{"formula": "monoclinic HfO₂", "case": "Ta dopant on a Hf site adjacent to a Sn dopant on a Hf site, total magnetization (μB): 0 for q = -1, 1 for q = -2, metastable minimum for q = -1", "xc": "HISS", "remark": "the host also self-traps holes; such values missed their lab check", "vertical emission energy for radiative hole capture at charge state -2 [eV]": 4.49, "vertical hole photoionization energy of the defect in charge state -1 [eV]": 6.43}
{"formula": "alpha-Al2O3", "sg": "R-3c", "case": "vanadium (V, which isn't a vacancy) on Al's site, net spin 2 μB at charge 0 and 3 μB at charge -1", "xc": "DD-r2SCAN", "remark": "such values missed their lab check", "Eem for electron capture at q = 0 (vertical, if radiative) [eV]": 3.01, "vertical photoionisation energy for electron release from charge state -1 [eV]": 5.47, "vertical emission energy for radiative hole capture at charge state -1 [eV]": 4.68, "vertical hole photoionization energy of the defect in charge state 0 [eV]": 7.14}